{"compound": "brannerite-type CdV2O6", "method": "HSE", "computed band gap [eV]": 3.62}
{"compound": "Tc3Ru intermetallic", "space_group": "No. 221", "method": "r²SCAN", "net spin moment [μB/atom]": 0.00}
{"compound": "AcTc4Si2", "space_group": "Cmmm", "method": "isotropic Eliashberg theory in PBEsol", "superconducting transition temperature from isotropic Eliashberg theory [K]": 4.2}
{"compound": "sperrylite (PtAs2)", "method": "HSE", "computed band gap [eV]": 0.62, "experimental value": "band gap 0.8 eV (thermal gap)"}
{"compound": "wurtzite-kesterite Cu2ZnSnS4", "method": "HSE", "computed minimum direct band gap [eV]": 1.34, "computed E_gap with SO coupling [eV]": 1.34}
{"compound": "MgSc3Hf4N8 (magnesium scandium hafnium nitride)", "space_group": "No. 166", "method": "r²SCAN", "heat of formation [eV/atom]": -2.00}
{"compound": "KHf4CN4", "space_group": "No. 166", "method": "r²SCAN", "density [g/cm^3]": 10.39, "cohesive energy (E_coh) [eV/atom]": 6.89, "electronic density of states at the Fermi level N(EF) [per eV per atom]": 0.09}
{"compound": "B2TeO6", "space_group": "No. 2", "method": "r²SCAN+rVV10", "V/N [Å³/atom]": 10.6}
{"compound": "TiWB2O8", "space_group": "No. 82", "method": "HSE06, on the structure from r²SCAN, of the electrons alone, at long wavelengths", "HSE06 birefringence": 0.068, "index of refraction calculated with HSE06": 2.445}
{"compound": "LaRh5Pd2Ga9", "space_group": "I4mm", "method": "r²SCAN", "density [g/cm^3]": 9.43, "decomposition energy (negative if stable) [meV atom⁻¹]": 37, "cohesive energy (E_coh) [eV/atom]": 4.52, "electronic density of states at the Fermi level N(EF) [per eV per atom]": 0.31}
{"compound": "MnCrN2 (manganese chromium nitride)", "space_group": "No. 123", "method": "r²SCAN", "heat of formation [eV/atom]": -0.72}
{"compound": "BaIn2As2 (barium indium arsenide)", "space_group": "No. 194", "method": "HSE", "computed band gap [eV]": 0.00}
{"compound": "Ba5Ac2Nb16O40 (barium actinium niobium oxide)", "space_group": "No. 6", "method": "r²SCAN", "transport spin polarisation Pt (negative for minority spin) [%]": 0.0}
{"compound": "SbOCl", "space_group": "No. 12", "method": "HSE06+D3", "computed band gap [eV]": 3.50}
{"compound": "Na2TiO3 (sodium titanium oxide)", "space_group": "No. 15", "method": "r²SCAN+rVV10", "computed band gap [eV]": 4.15}
{"compound": "TiPtGa intermetallic", "space_group": "No. 194", "method": "r²SCAN", "heat of formation [eV/atom]": -0.89}
{"compound": "LaSeCl", "space_group": "Pnma", "method": "r²SCAN+rVV10", "conduction-band density of states effective mass [mₑ]": 0.65, "m*e along the lightest axis [mₑ]": 0.58, "largest principal value of the conduction-band effective mass tensor [mₑ]": 0.77, "CB to CB+1 separation ΔE at the CBM k-point [eV]": 0.85, "hole DOS mass [mₑ]": 1.12, "mh* along the lightest direction [mₑ]": 0.48}
{"compound": "Ba2TiGeO6", "space_group": "No. 225", "method": "an independent-particle absorption spectrum (r²SCAN, shifted to G0W0's gap)", "E(α = 1 μm⁻¹) [eV]": 4.50, "birefringence value (Δn) at λ = 230 nm": 0.000, "real part of the complex refractive index at 230 nm": 2.81, "computed energy of the absorption threshold above the fundamental gap [eV]": 0.07}
{"compound": "Zn3FeO4 (zinc iron oxide)", "space_group": "No. 121", "method": "r²SCAN", "largest atom-resolved magnetic moment [Bohr magnetons]": 3.33, "magnetic polarization J [T]": 0.00, "energy of the lowest non-ferromagnetic order relative to the ferromagnetic state [meV per magnetic atom]": -1}
{"compound": "Mg2SbI", "space_group": "R-3m", "method": "HSE", "computed minimum direct band gap [eV]": 1.21}
{"compound": "YAlSn2 intermetallic", "space_group": "No. 123", "method": "GGA-PBEsol", "computed band gap [eV]": 0.00}
{"compound": "Na4H2O", "space_group": "No. 166", "method": "rev-vdW-DF2", "density [g/cm^3]": 1.68}
{"compound": "ThTi2O6 (thorium titanium oxide)", "space_group": "No. 15", "method": "r²SCAN", "optical dielectric constant": 5.24, "frequency of the softest optical mode at the Brillouin-zone center [cm⁻¹]": 76, "maximum zone-center phonon frequency with LO-TO splitting [cm⁻¹]": 814}
{"compound": "KHg2ScTe4 (potassium mercury scandium telluride)", "space_group": "No. 12", "method": "r²SCAN", "optical dielectric constant": 8.86, "minimum optical vibrational frequency [cm⁻¹]": 22, "maximum zone-center phonon frequency with LO-TO splitting [cm⁻¹]": 218, "largest principal refractive index": 3.34, "largest principal value of Z*(Sc) [e]": 5.25}